Computed values

PBE0-D3(BJ) run on gaseous ScMe3 finished: Sc-C internuclear separation (center-ligand) = 2.185 Å, IAO atomic charge at the Sc center = 1.49 e, QTAIM charge on the central Sc = 1.93 e
ωB97X-D3(BJ) run on the transition state of the gas-phase silylation Sc(MeCp)3 + SiH4 → Sc(MeCp)2(SiH3) + MeCpH, singlet path; MeCpH: 1-methylcyclopentadiene finished: breaking Sc–C bond length = 2.57 Å, bond order (Mayer) of the Sc–C bond undergoing cleavage = 0.77, breaking H–Si bond length = 1.82 Å, bond order (Mayer) of the H–Si bond undergoing cleavage = 0.37, forming Sc–Si bond length = 2.82 Å, Sc–Si Mayer bond order (forming bond) = 0.50